Calculated properties

According to vdW-DF-cx, PbBr2 (lead bromide) (Fm-3m) has a magnetization M of 0.00 μ_B/atom.